When orthorhombic Li2 Na1 S2 Se2 V1 (Cmm2, no. 35) is calculated with PET-MAD-S 1.6 (machine-learned potential), the highest Γ-point phonon frequency of the simulation cell is 509.0 cm-1 and the energy relative to the composition-weighted average of Li3VS2Se2 and Na3VS2Se2 in their Cmm2 forms is -3.266 meV atom⁻¹.